Simulation summary

We ran r²SCAN+rVV10 on Pt$_\text{In}$ in ordered In$_{0.75}$Al$_{0.25}$As [P$\bar{4}$3m] (chemically ordered alloy) (remark: this charge state isn't settled) and found that its nearest-neighbour Pt–As distance, charge state +1 is 2.43 Å, its displacement of Pt from the lattice site in charge state +1 is 0.09 Å, its nearest-neighbour Pt–As distance, charge state -1 is 2.45 Å and its displacement of Pt from the lattice site in charge state -1 is 0.00 Å.